GW (G₀W₀@LDA) gives cubic TiPbO3 (Pm-3m) a calculated smallest direct gap of 2.818 eV.